Simulation summary

r²SCAN run on Rh2InGa in P4/mmm finished: states at the Fermi level per eV per atom of its element (Rh 4d) = 0.40, states at the Fermi level per eV per atom of its element (In 5s) = 0.019, states at the Fermi level per eV per atom of its element (In 5p) = 0.17, states at the Fermi level per eV per atom of its element (Ga 4s) = 0.026, states at the Fermi level per eV per atom of its element (Ga 4p) = 0.12
r²SCAN run on tetragonal Ca2Cu6P5 in #139 finished: states at the Fermi level per eV per atom of its element (Ca 3d) = 0.11, states at the Fermi level per eV per atom of its element (Cu 3d) = 0.095, states at the Fermi level per eV per atom of its element (P 3p) = 0.23
r2SCAN+rVV10 run on monoclinic BaIn3Bi4 in #12 finished: states at the Fermi level per eV per atom of its element (Ba 5d) = 0.24, states at the Fermi level per eV per atom of its element (In 5s) = 0.13, states at the Fermi level per eV per atom of its element (In 5p) = 0.23, states at the Fermi level per eV per atom of its element (Bi 6s) = 0.041, states at the Fermi level per eV per atom of its element (Bi 6p) = 0.43
r²SCAN run on tetragonal BaIrAl6 in #123 finished: states at the Fermi level per eV per atom of its element (Ba 5d) = 0.43, states at the Fermi level per eV per atom of its element (Ir 5d) = 0.31, states at the Fermi level per eV per atom of its element (Al 3p) = 0.31
r²SCAN run on tetragonal HfCo4Si2 in #136 finished: states at the Fermi level per eV per atom of its element (Hf 5d) = 0.65, states at the Fermi level per eV per atom of its element (Co 3d) = 0.90, states at the Fermi level per eV per atom of its element (Si 3p) = 0.21
r²SCAN run on tetragonal Co5Al2GeB2 in #127 finished: states at the Fermi level per eV per atom of its element (Co 3d) = 0.44, states at the Fermi level per eV per atom of its element (Al 3p) = 0.11, states at the Fermi level per eV per atom of its element (Ge 4s) = 0.020, states at the Fermi level per eV per atom of its element (Ge 4p) = 0.15, states at the Fermi level per eV per atom of its element (B 2p) = 0.11
r²SCAN run on Y4Zr2In3N3 in C2/c finished: states at the Fermi level per eV per atom of its element (Y 4d) = 0.55, states at the Fermi level per eV per atom of its element (Zr 4d) = 0.80, states at the Fermi level per eV per atom of its element (In 5s) = 0.034, states at the Fermi level per eV per atom of its element (In 5p) = 0.34, states at the Fermi level per eV per atom of its element (N 2p) = 0.072
r2SCAN+U run on monoclinic Co4AmO8 in #12 finished: states at the Fermi level per eV per atom of its element (Co 3d) = 0.35, states at the Fermi level per eV per atom of its element (Am 6d) = 0.016, states at the Fermi level per eV per atom of its element (Am 5f) = 1.27, states at the Fermi level per eV per atom of its element (O 2p) = 0.19